DFT results

Task: estimate the r2SCAN+rVV10+SOC result for the (10-10) surface plane of trigonal Zr3RuRh2 intermetallic (space group P-3m1) (4.0-Å-thick slab) (remark: doubtful: it includes the strain energy of another functional's geometry).
Answer: surface energy 2.20 J/m²